Simulation summary

## low-density a-InGaZnO4 (ρ = 4.75 g/cm³), O atom (bonded to 1 In, 1 Ga and 1 Zn; 3.36 Å from the defect) at interstitial H (charge -1; as H on metal; nearest metals In at 1.7 Å, Ga at 2.8 Å, Ga at 3.5 Å and Zn at 3.7 Å)
r2SCAN meta-GGA results
remark: such values missed their lab check; a learned potential made the glass; usually not the lowest form at this charge; the sign means little, as η is near 1
¹⁷O C_Q: -4.70 MHz
asymmetry parameter η of the electric field gradient tensor: 0.95

## Au [Fm-3m], Au-site Ru at the (111) ISF
r2SCAN meta-GGA results
remark: this method missed its lab check
Δγ per 1% of sites (dilute random solution estimate): 6.9 mJ/m²

## 2H-WS2 [P63/mmc], interstitial Cu
HSE06 hybrid DFT results
remark: a lower state may be missing; this method missed its lab check
most positive stable charge state: 1 e
lower limit of the stable charge states: 0.00 e

## polar o-phase (Pca21) ZrO2 (001) film with 2 layers of metal ions and vacuum on both sides, polar axis [001], 2 H2O added to each side of the 27 Å² surface cell, positive and negative refer to the as-cut polarization
HSE06 on r2SCAN+rVV10 geometries results
remark: not checked against measurements; the film left that phase as it relaxed, and what it became depends on the search; sensitive to the arrangement of H
vacuum-level shift on going from the negatively to the positively polarised face: 0.00 eV

## single F-for-O substitution in an amorphous oxide with cation composition In:Ga:Zn = 4:1:1, O position with first-shell Ga at 1.85, 1.87 Å and In at 2.13 Å in the undefected host, E_F at the CB minimum, (1/2)F2 and (1/2)O2 as energy references
HSE06 (relaxed in HSE06) results
remark: a learned potential made the glass; not checked against measurements; one site in one model
defect formation energy E^f[X^q] for q = +1: -0.77 eV

## RhCl(CO)2 adsorbed on Al/Rh-terminated RhAl(110) precovered with 11.9 H per nm², 1.01 nm² cell
rev-vdW-DF2 results
intramolecular Rh–Cl bond length of the adsorbed species: 2.48 angstrom

## non-crystalline Al2O3 with 7.2 surface OH groups per square nanometer, tricarbonyl(cycloheptatriene)molybdenum adsorbed on a full inhibitor layer of acetic acid (bound by AcOH + OH* → C2H3O2* + H2O; 5.4 per nm²), less one molecule per cell,, supercell area of 1.11 nm²
r2SCAN+rVV10 results
remark: not checked against measurements; one patch of a glass that a learned potential made; the reference layer relaxed to a lower form; the slab has a lower form
molecular adsorption energy (negative if bound): -0.87 eV

## gas-phase reaction Ta(iPr)F4 → TaF4 + iPr
a collision-limit estimate on ωB97M-V//PBE0-D3(BJ) results
remark: not checked against measurements
log10(k∞,max/s⁻¹) at 200 °C: -9.2
log10(k∞,max/s⁻¹) at 300 °C: -4.2
log10(k∞,max/s⁻¹) at 400 °C: -0.8

## trifluoroacetylacetone (enol) adsorbed on amorphous SiO2 with 4.1 OH per nm², coverage 0.69 × 10¹⁴ cm⁻², molecular state
RPBE-D3//r2SCAN+rVV10 results
remark: the same calculation in r2SCAN+rVV10 missed its lab check; one small patch, and a learned potential made the glass; the surface is metastable, as it has a lower form
adsorption energy E_ads (negative = exothermic): -0.85 eV

## gas-phase reaction GaMe2I → GaMeI + Me
a collision-limit estimate on PBE0-D3(BJ) results
remark: not checked against measurements
log10(k∞,max/s⁻¹) at 200 °C: -14.4
log10(k∞,max/s⁻¹) at 300 °C: -8.7
log10(k∞,max/s⁻¹) at 400 °C: -4.6

## amorphous In-Ga oxide (In:Ga = 1:1), In atom (with a share of the trapped electrons; neighbours O at 2.11, 2.16, 2.24, 2.25 and 2.28 Å; nearest metal In at 2.91 Å; 2.39 Å from the defect) at an O vacancy holding one H (charge -1; as H on metal; the missing O was bonded to 3 In and 1 Ga; nearest metals In at 2.0 Å, Ga at 2.1 Å, In at 2.2 Å, In at 2.4 Å and Ga at 3.2 Å)
LAK ΔSCF on r2SCAN geometries results
remark: not checked against measurements; a learned potential made the glass; it may ionize in a larger cell; metals trap two of the electrons, and in HSE06 such forms are almost never as stable as charge +1; without the cell's charged background, about 0.2 eV higher per unit of positive charge
In 3d XPS binding energy shift vs. the mean over In atoms in the defect-free film: -0.60 eV

## bare m-HfO2(001) surface, etch step (*Cl)3(*O)(*OH)HfCl → the surface without it + HfCl4(g) (HfCl4 leaving; once the site has reacted with 4 HCl), cell area 1.06 nm²
rev-vdW-DF2//r2SCAN+rVV10 results
remark: not checked against measurements; a lower path may exist; it's only for a move to another site; the saddle may be that of another motion; the surface is metastable, as it has a lower form
forward activation barrier from an intermediate state: 0.40 eV
reverse reaction barrier with the products still adsorbed: 1.51 eV
effective activation energy E_a,eff (largest uphill climb from any state to a later one, desorption included): 2.24 eV